Computed values

SCAN gives ordered In<sub>0.5</sub>Ga<sub>0.5</sub>N [P3m1] (P3m1 atomic arrangement with 12% mixed pairs) (remark: doubtful: it includes the strain energy of another functional's geometry) an E<sub>rel</sub> (reference: P3m1 ordering, 25% unlike pairs) of -0.093 meV per atom.